At the PET-OMAD-S (machine-learned potential) level, Ti₂GaSb₃ (P-4m2) shows a heat of formation of -0.4 eV per atom.

According to MACE-MPA-0 (machine-learned potential), GeCu3 (P63/mmc) has a heat of formation of 0.0 eV per atom.

At the r2SCAN+SOC level, Mg₂La₂Ag₂Si₃Ge (C2) shows a heat of formation of -0.5 eV per atom.

At the optB88-vdW level, Ga₄Al₂As₅P (Cm) (remark: doubtful: it includes the strain energy of another functional's geometry) shows a heat of formation of -0.4 eV per atom.

According to DFT-PBEsol, Sr2InSi (Amm2) has a heat of formation of -0.5 eV per atom.

According to r2SCAN+rVV10, GeSiC3 (R-3m) has a heat of formation of 0.4 eV per atom.

At the DFT-PBEsol level, TiNiB (Cmcm) shows a heat of formation of -0.7 eV per atom.

At the DFT-PBEsol level, Tl₂SCl₆ (Fm-3m) shows a heat of formation of -0.6 eV per atom.

At the vdW-DF3-opt2 level, HfTiAu (P4/nmm) shows a heat of formation of -0.4 eV per atom.

At the hybrid DFT (HSE06) level, HfV₂Al₃In (Fmm2) shows a heat of formation of -0.3 eV per atom.

At the PBEsol+D3 level, Ca2Zn3STe4 (R3m) shows a heat of formation of -0.8 eV per atom.

At the vdW-DF-cx level, In₅PAsSb₃ (R3m) (remark: doubtful: it includes the strain energy of another functional's geometry) shows a heat of formation of -0.1 eV per atom.

At the optB86b-vdW level, TaReS3Te (P3m1) shows a heat of formation of -0.5 eV per atom.

According to MACE-MPA-0+D3(BJ) (machine-learned potential), Sr₄AsBiO (I4mm) has a heat of formation of -1.7 eV per atom.

At the DFT-PBEsol level, AuIn5 (P4/mmm) shows a heat of formation of 0.0 eV per atom.

According to PET-MAD-S 1.6 (machine-learned potential), Sn₂Pt₂S₆TeSe (Cm) (remark: doubtful: it includes the strain energy of another functional's geometry) has a heat of formation of -0.5 eV per atom.

At the PET-OMAD-S (machine-learned potential) level, LaCu4Ga (Cmmm) shows a heat of formation of -0.2 eV per atom.

According to MS2, AuInPd2 (P4/mmm) has a heat of formation of -0.4 eV per atom.

At the HSE06+D3(BJ) level, CaAs₂S₄ (R-3m) shows a heat of formation of -0.7 eV per atom.

At the DFT-PBEsol level, Ti₂CAs (R-3m) shows a heat of formation of -0.9 eV per atom.

At the vdW-DF3-opt1 level, Ag2HfCl6 (R-3) shows a heat of formation of -1.4 eV per atom.

At the SG4 level, SrMg₂Se₃ (Immm) shows a heat of formation of -1.4 eV per atom.

At the MS1 level, tetragonal scheelite BiVO₄ (I4₁/a) shows a heat of formation of -2.0 eV per atom.

At the optB86b-vdW level, CrRu₂In (R-3m) (remark: not the ground state; doubtful: it includes the strain energy of another functional's geometry) shows a heat of formation of 0.2 eV per atom.